La4ScS7 (Cm) | r2SCAN+rVV10 | La 5d electron count per atom (filled states) 1.8 | La 4f electron count per atom (filled states) 0.2 | centroid of the occupied La 4f PDOS (E_F = 0) -3.28 eV | Sc 3d electron count per atom (filled states) 1.6 | S 3p electron count per atom (filled states) 4.6 | centroid of the occupied S 3p PDOS (E_F = 0) -3.93 eV
Cs2ZnI2Br2 (No. 40) | r2SCAN+rVV10 | Cs 5p electron count per atom (filled states) 6.0 | VBM-referenced center of mass of the occupied Cs 5p partial DOS -6.88 eV | Zn 3d electron count per atom (filled states) 10 | VBM-referenced center of mass of the occupied Zn 3d partial DOS -5.49 eV | I 5p electron count per atom (filled states) 5.6 | VBM-referenced center of mass of the occupied I 5p partial DOS -0.68 eV
ScMg2Au (P4mm) | r²SCAN | Sc 3d electron count per atom (filled states) 2.1 | centroid of the occupied Sc 3d PDOS (E_F = 0) -1.82 eV | Au 5d electron count per atom (filled states) 9.7 | centroid of the occupied Au 5d PDOS (E_F = 0) -5.30 eV
TcP3 (No. 62) | r²SCAN | Tc 4d electron count per atom (filled states) 6.3 | VBM-referenced center of mass of the occupied Tc 4d partial DOS -2.65 eV | P 3p electron count per atom (filled states) 3.3 | VBM-referenced center of mass of the occupied P 3p partial DOS -4.69 eV
Ca4Au10In3 (No. 64) | r²SCAN | Au 5d electron count per atom (filled states) 9.8 | centroid of the occupied Au 5d PDOS (E_F = 0) -4.61 eV | In 5s electron count per atom (filled states) 1.5 | centroid of the occupied In 5s PDOS (E_F = 0) -5.74 eV | In 5p electron count per atom (filled states) 2.6 | centroid of the occupied In 5p PDOS (E_F = 0) -3.27 eV
BaHfF6 (No. 67) | r²SCAN | Ba 5p electron count per atom (filled states) 5.9 | VBM-referenced center of mass of the occupied Ba 5p partial DOS -8.23 eV | Hf 5d electron count per atom (filled states) 1.4 | VBM-referenced center of mass of the occupied Hf 5d partial DOS -2.59 eV | F 2p electron count per atom (filled states) 5.6 | VBM-referenced center of mass of the occupied F 2p partial DOS -1.37 eV
BaRhGa3 (No. 74) | r²SCAN | Ga 4p electron count per atom (filled states) 2.2 | centroid of the occupied Ga 4p PDOS (E_F = 0) -3.05 eV
InAl2As3 (No. 9) | r2SCAN+rVV10 | In 5s electron count per atom (filled states) 1.0 | VBM-referenced center of mass of the occupied In 5s partial DOS -5.63 eV | In 5p electron count per atom (filled states) 1.7 | Al 3p electron count per atom (filled states) 1.7 | As 4s electron count per atom (filled states) 1.4 | VBM-referenced center of mass of the occupied As 4s partial DOS -10.69 eV